We ran GGA-PBEsol on a slab model of the (100) surface of scandium nickel borocarbide (about 8 Å thick (on the ordered crystal's own axes), with Cu for the outermost Ni) and found that its work function Φ is 4.51 eV.
When a slab model of the (001) surface of Ta2Pt4Ni3 (about 8 Å thick (on the ordered crystal's own axes), with Pd for the outermost Ni) is calculated with PBEsol+SOC, the work function Φ is 4.71 eV.
When a slab model of the (010) surface of Sc3In2Se6 (about 12 Å thick (on the ordered crystal's own axes), with Bi for the outermost In) is calculated with vdW-DF3-opt2, the work function Φ is 4.46 eV.
We ran rVV10 on the (1 1 0) TaRu3Al2 surface (space group P4/mmm) (6.5 Å film) and found that its work function Φ is 4.93 eV.
When a sheet of ScHfTe4 (space group P2/m) (1 layer) is calculated with rVV10, the work function Φ is 5.63 eV.
We ran r²SCAN on the (1 1 0) VAgAl2 surface (space group P4/mmm) (7.8 Å film) and found that its work function Φ is 4.42 eV.
When the (110) surface of NiCu3 (space group P4/mmm) (3.5 Å film) is calculated with r²SCAN, the work function Φ is 4.82 eV.
We ran r2SCAN+rVV10 on the (1 1 0) SrNiIn4 surface (space group Cmcm) (8.6 Å film) and found that its work function Φ is 3.47 eV.
We ran HISS on the (0 1 0) Y4CoAg surface (space group C2/c) (12.1 Å film) and found that its work function Φ is 3.21 eV.
We ran BEEF-vdW on the (1 1 0) Co4ZnAl5 surface (space group P4/mmm) (8.0 Å film) and found that its work function Φ is 4.91 eV.
We ran HSE12s on the (0 0 1) Pd2AsTe surface (space group P2_1/c) (8.6 Å film) and found that its work function Φ is 4.94 eV.
When the (10-10) Mg3RuRh2Sn3 surface (space group P-62m) (19.5 Å film) is calculated with HSE, the work function Φ is 4.22 eV.